{"formula": "Ti₃CrRu₄", "sg": "P4/mmm", "case": "neutral missing Ti atom (v_{Ti}) (14-fold site), 32-atom simulation cell", "xc": "PBEsol", "average outward displacement of the defect's nearest neighbors [Å]": -0.025, "maximum displacement of a host atom from its unrelaxed position [Å]": 0.102}
{"formula": "Ga₅Al₇", "sg": "C2/m", "case": "neutral missing Al atom (v_{Al}) (next to 6 Al and 6 Ga), 36-atom simulation cell", "xc": "r2SCAN", "average outward displacement of the defect's nearest neighbors [Å]": -0.044, "maximum displacement of a host atom from its unrelaxed position [Å]": 0.099}
{"formula": "Pt₂CuGa", "sg": "P4/mmm", "case": "neutral missing Ga atom (v_{Ga}), 32-atom simulation cell", "xc": "r2SCAN", "average outward displacement of the defect's nearest neighbors [Å]": -0.018, "maximum displacement of a host atom from its unrelaxed position [Å]": 0.095}
{"formula": "CoVS₃", "sg": "P2₁/m", "case": "neutral missing S atom (Va_{S}) (4-fold site), 30-atom simulation cell", "xc": "r²SCAN+rVV10", "remark": "doubtful", "average outward displacement of the defect's nearest neighbors [Å]": 0.063, "maximum displacement of a host atom from its unrelaxed position [Å]": 0.259}